Simulation summary

With r2SCAN ΔSCF on r2SCAN+rVV10 geometries, we obtain for a Ti atom (in C6H15O3Ti; bonded to 3 O, and to 3 O of the surface) of the adsorbed product of the step O-Ti(OiPr)3* + H2O → O-Ti(OH)(OiPr)2* + iPrOH (earlier: Ti(OiPr)4 binds at O-H and loses OiPr as iPrOH) on Ta2O5 (amorphous, 4.7 surface OH per nm²) (coverage 0.79 × 10¹⁴ cm⁻²) (remark: its lab check passed, but had no case like this; one small patch, and a learned potential made the glass; the surface is metastable, as it has a lower form; its calibration, in a metal, may not carry over; the product may have lower forms; less sure for a transition metal in a compound) a Ti 2p3/2 core ionization energy (relative to the vacuum level of the surface with no adsorbate, calibrated using one experimental peak) of 462.22 eV.